DFT results

| compound | space group | case | theory | result |
|---|---|---|---|---|
| Cu5NiRh4 | P3m1 | (0001) biaxial strain, ε = +1% | PBEsol | lattice constant a 2.633 Å; lattice constant c 20.85 Å; density 10.46 g/cm³; mean distance to the nearest neighbour 2.553 Å; shortest distance from Rh to its first shell of neighbours 2.532 Å; longest distance from Rh to its first shell of neighbours 2.649 Å |
| Co6MgScTi4 | I4/mmm | pressurized to 5 GPa | PBEsol | lattice constant a 4.129 Å; lattice constant c 17.93 Å; density 6.676 g/cm³; mean distance to the nearest neighbour 2.488 Å; shortest distance from Co to its first shell of neighbours 2.424 Å; longest distance from Co to its first shell of neighbours 2.920 Å |
| Sc4RhAu2Ga | R-3m | at 3 GPa | r²SCAN | lattice constant a 4.693 Å; lattice constant c 22.88 Å; density 8.521 g/cm³; mean distance to the nearest neighbour 2.808 Å; shortest distance from Au to its first shell of neighbours 2.804 Å; longest distance from Au to its first shell of neighbours 3.384 Å |
| Br2Li4O | I4/mmm | (110) biaxial strain, ε = +1% | HSE06 | lattice constant a 3.913 Å; lattice constant c 13.94 Å; density 3.169 g/cm³; mean distance to the nearest neighbour 2.153 Å; shortest distance from Li to its first shell of neighbours 1.882 Å; longest distance from Li to its first shell of neighbours 1.957 Å |